| formula | case | method | remark | result |
|---|---|---|---|---|
| the transition state of the gas-phase reaction C6H5NH2 + Si(NH2)4 → NH3 + Si(NH2)3(NHC6H5) | singlet path; second reactant: a molecular model of an amino group; surface modeled: silicon nitride | ωB97X-D3(BJ) | - | magnitude of the imaginary frequency 1048 cm-1; total Hirshfeld charge on the first reactant's atoms -0.12 e |
| gas-phase silylation TS for SiH(CH₃)₃ + Si₂H₆ → CH₃SiH(CH₃)SiH₃ + SiH₃CH₃ | singlet-state reaction | ωB97X-D3(BJ) | - | magnitude of the imaginary frequency 417 cm-1; Si-Si distance (additional bond between the two reactants) 2.50 Å; Si-Si Mayer bond order (additional bond between the two reactants) 0.47; total Hirshfeld charge on the first reactant's atoms 0.02 e |
| the transition state of the gas-phase reaction Hf(CH3)2Cp2 + C6H5OH → Hf(OC6H5)(CH3)2Cp + CpH | singlet path; second reactant: a molecular model of a phenolic hydroxyl; surface modeled: an oxidised carbon mask, or a resist | ωB97X-D3(BJ) | - | magnitude of the imaginary frequency 1242 cm-1; total Hirshfeld charge on the first reactant's atoms -0.01 e |
| transition structure for IrH(SiH₃)Cl₃ formation from IrCl₃ and SiH₄ by gas-phase oxidative addition | step 1 of 2 on the singlet surface | ωB97X-D3(BJ) | spin-contaminated | magnitude of the imaginary frequency 90 cm-1; total Hirshfeld charge on the first reactant's atoms 0.06 e |
| transition state of the gas-phase oxidative addition Ir(acac)(cod) + HCl → IrH(acac)(cod)Cl | singlet path; acac: acetylacetonate, cod: 1,5-cyclooctadiene | ωB97X-D3(BJ) | - | magnitude of the imaginary frequency 535 cm-1; total Hirshfeld charge on the first reactant's atoms 0.19 e |
| transition state of the gas-phase oxidative addition Rh(acac) + NH3 → RhH(acac)(NH2) | triplet path; acac: acetylacetonate | ωB97X-D3(BJ) | - | magnitude of the imaginary frequency 1144 cm-1; total Hirshfeld charge on the first reactant's atoms 0.02 e; net spin population on the first reactant's atoms 1.75 |
| the transition state of the gas-phase abstraction Nb((CH3)3CN)(N(CH3)2)3 + H → Nb((CH3)3CN)(CH3NCH2)(N(CH3)2)2 + H2 | doublet path | ωB97X-D3(BJ) | - | magnitude of the imaginary frequency 1091 cm-1; total Hirshfeld charge on the first reactant's atoms 0.07 e; net spin population on the first reactant's atoms 0.48 |
| transition structure for RhH(SiH₃)Cl(CO)₂ formation from RhCl(CO)₂ and SiH₄ by gas-phase oxidative addition | step 2 of 2 on the singlet surface | ωB97X-D3(BJ) | - | magnitude of the imaginary frequency 124 cm-1; total Hirshfeld charge on the first reactant's atoms 0.05 e |